monoclinic TiTa$_2$VC$_2$ (space group Pm); PBEsol; mean density of states in a window of roughly ±0.4 eV centred on E$_F$ 0.494 states/eV per atom
tetragonal HfVCN (space group P4/mmm); PBEsol (remark: doubtful); mean density of states in a window of roughly ±0.4 eV centred on E$_F$ 0.621 states/eV per atom
hexagonal WAl$_5$ (space group P6$_3$22); LDA (VWN); mean density of states in a window of roughly ±0.4 eV centred on E$_F$ 0.176 states/eV per atom
orthorhombic Ni$_2$GeSi (space group Pmn2$_1$); PBE; mean density of states in a window of roughly ±0.4 eV centred on E$_F$ 0.316 states/eV per atom
AlAg (space group Pmma), 3 + 3 superlattice; WC; mean density of states in a window of roughly ±0.4 eV centred on E$_F$ 0.268 states/eV per atom
hexagonal Li$_2$TaNbN$_2$Cl$_2$ (space group P$\bar{6}$m2), 1/1 SL; PBEsol (remark: doubtful); mean density of states in a window of roughly ±0.4 eV centred on E$_F$ 0.430 states/eV per atom
tetragonal TiRuNiAl (space group P4mm); r2SCAN; mean density of states in a window of roughly ±0.4 eV centred on E$_F$ 0.409 states/eV per atom
TaNbSi2C4 (space group P3m1), 1 + 1 superlattice; WC; mean density of states in a window of roughly ±0.4 eV centred on E$_F$ 0.369 states/eV per atom
SrPd2Ge2 (space group I4/mmm); PBEsol; mean density of states in a window of roughly ±0.4 eV centred on E$_F$ 0.539 states/eV per atom
fcc Pt; PBEsol; mean density of states in a window of roughly ±0.4 eV centred on E$_F$ 1.487 states/eV per atom
orthorhombic TiVO$_4$ (space group Cmmm), 1/1 SL; PBE; mean density of states in a window of roughly ±0.4 eV centred on E$_F$ 0.425 states/eV per atom; spin polarisation of the electronic states near the Fermi level 90.36 %; maximum atom-resolved spin moment 0.820 Bohr magnetons
trigonal In$_3$PSb$_2$ (space group P3m1); WC; mean density of states in a window of roughly ±0.4 eV centred on E$_F$ 0.067 states/eV per atom
trigonal CoPtNi (space group P3m1); LDA; mean density of states in a window of roughly ±0.4 eV centred on E$_F$ 1.259 states/eV per atom; spin polarisation of the electronic states near the Fermi level -58.66 %; maximum atom-resolved spin moment 1.758 Bohr magnetons
TiHfCN (space group P4/mmm); SCAN; mean density of states in a window of roughly ±0.4 eV centred on E$_F$ 0.296 states/eV per atom
beta-W-type Nb$_3$In; rev-vdW-DF2; mean density of states in a window of roughly ±0.4 eV centred on E$_F$ 1.325 states/eV per atom
cubic Ag (space group Fm$\bar{3}$m); LDA (remark: doubtful); mean density of states in a window of roughly ±0.4 eV centred on E$_F$ 0.256 states/eV per atom
monoclinic HfZrS$_2$SeTe (space group Pm), 2/2 SL; r2SCAN; mean density of states in a window of roughly ±0.4 eV centred on E$_F$ 0.165 states/eV per atom
Ni4SiGe3 (space group Pm); SCAN; mean density of states in a window of roughly ±0.4 eV centred on E$_F$ 0.292 states/eV per atom
tetragonal TiCrN$_2$ (space group P4/mmm), 1/1 SL; r2SCAN; mean density of states in a window of roughly ±0.4 eV centred on E$_F$ 0.304 states/eV per atom; spin polarisation of the electronic states near the Fermi level -16.92 %; maximum atom-resolved spin moment 2.674 Bohr magnetons
trigonal AgAuNi$_2$Pd$_2$Sn$_2$ (space group P3m1), 1/1 SL; WC; mean density of states in a window of roughly ±0.4 eV centred on E$_F$ 0.491 states/eV per atom
trigonal CoNiAs$_2$ (space group P$\bar{3}$m1); PBE; mean density of states in a window of roughly ±0.4 eV centred on E$_F$ 0.684 states/eV per atom
trigonal Ta$_2$SnPbS$_4$ (space group P$\bar{3}$m1), 1/1 SL; WC; mean density of states in a window of roughly ±0.4 eV centred on E$_F$ 0.302 states/eV per atom
orthorhombic ZrWGe$_2$Si$_2$ (space group Amm2); PBE; mean density of states in a window of roughly ±0.4 eV centred on E$_F$ 0.365 states/eV per atom
hexagonal HfNbN$_2$ (space group P$\bar{6}$m2); r2SCAN; mean density of states in a window of roughly ±0.4 eV centred on E$_F$ 0.352 states/eV per atom